[rMS-RPBEl] Cs1 I5 S1 Ta1 Tl1 (space group Imm2) (remark: doubtful: it relaxed to a cell whose proportions differ from the given one's by over 8%): atomic volume = 54.3 Å³/atom
[DFT (PBEsol)] K4Br3Cl (space group Imm2): atomic volume = 42.1 Å³/atom